Computed values

According to r2SCAN, an O atom (bonded to 1 Ga and 2 Zn; 1.74 Å from the defect) at interstitial H (charge -1; as a hydroxyl; nearest metals Zn at 2.3 Å, Zn at 2.3 Å, Zn at 2.4 Å, Zn at 2.6 Å and Zn at 2.9 Å) in amorphous Ga-Zn oxide (Ga:Zn = 1:5) (remark: not checked against measurements; a learned potential made the glass; it may ionize in a larger cell; metals trap two of the electrons, and in HSE06 such forms are almost never as stable as charge +1; includes a lasting rearrangement of the glass; without the cell's charged background, about 0.2 eV higher per unit of positive charge; with the core hole its sign may differ) has an initial-state O 1s core-level binding energy shift relative to the O average in the defect-free film of 0.00 eV and an initial-state ΔBE(O 1s) vs. the same atom without the defect of 0.63 eV.
At the r2SCAN level, an O atom (bonded to 1 In and 2 Ga; 3.16 Å from the defect) at an O vacancy holding one H (charge -1; as H on metal; the missing O was bonded to 1 In and 2 Ga; nearest metals Ga at 1.4 Å, Ga at 1.6 Å, In at 2.4 Å, Ga at 2.9 Å and Ga at 3.4 Å) in indium gallium oxide (amorphous, 1 In per 5 Ga) (remark: not checked against measurements; a learned potential made the glass; metals trap two of the electrons, and in HSE06 such forms are almost never as stable as charge +1; without the cell's charged background, about 0.2 eV higher per unit of positive charge; with the core hole its sign may differ) shows an initial-state O 1s core-level binding energy shift relative to the O average in the defect-free film of 0.09 eV and an initial-state ΔBE(O 1s) vs. the same atom without the defect of 0.12 eV.